| crystal | symmetry | case | method | remark | result | measured |
|---|---|---|---|---|---|---|
| ZrV2C | Cmcm | - | GGA-PBEsol | - | reflectance at 589 nm 48.94 %; refractive index n (λ = 589 nm) 3.829; 589 nm extinction coefficient 2.583; refractive index n (λ = 193 nm) 1.578; 193 nm extinction coefficient 2.593 | - |
| As2SSe2 | C2/m | - | r²SCAN+D4 | - | reflectance at 589 nm 43.84 %; refractive index n (λ = 589 nm) 4.321; 589 nm extinction coefficient 1.569; refractive index n (λ = 193 nm) 1.332; 193 nm extinction coefficient 2.030 | As2SSe2 (amorphous): refractive index = 2.7 (at 1550 nm) |
| ZnTa2 | Fmmm | uniaxially strained by +2% along [010] | GGA-PBEsol | - | reflectance at 589 nm 54.52 %; refractive index n (λ = 589 nm) 3.098; 589 nm extinction coefficient 3.233; refractive index n (λ = 193 nm) 1.483; 193 nm extinction coefficient 2.577 | - |
| Ni7Mo2 | C2/m | - | GGA-PBEsol | doubtful: it relaxed to a cell whose proportions differ from the given one's by over 8% | reflectance at 589 nm 69.42 %; refractive index n (λ = 589 nm) 3.322; 589 nm extinction coefficient 4.978; refractive index n (λ = 193 nm) 0.940; 193 nm extinction coefficient 1.941 | - |
| V5Ir | Cmmm | - | BEEF-vdW | - | reflectance at 589 nm 59.69 %; refractive index n (λ = 589 nm) 3.487; 589 nm extinction coefficient 3.803; refractive index n (λ = 193 nm) 1.060; 193 nm extinction coefficient 2.533 | - |
| BiSn2SbTe5 | P1 | P1 site ordering, fraction of unlike pairs = 67% | TASK | - | reflectance at 589 nm 57.45 %; refractive index n (λ = 589 nm) 4.029; 589 nm extinction coefficient 3.547; refractive index n (λ = 193 nm) 0.902; 193 nm extinction coefficient 1.212 | - |
| Ni6Pt2LaCaB2 | P6/mmm | +1% isotropic strain within the (0001) plane | r²SCAN | - | reflectance at 589 nm 54.42 %; refractive index n (λ = 589 nm) 3.418; 589 nm extinction coefficient 3.237; refractive index n (λ = 193 nm) 1.388; 193 nm extinction coefficient 1.790 | - |
| ordered Ta0.5Nb0.5S2 | P2/m | - | r²SCAN+rVV10 | doubtful: the result may have an error that comes from the set-up or the analysis | reflectance at 589 nm 31.49 %; refractive index n (λ = 589 nm) 1.574; 589 nm extinction coefficient 1.601 | - |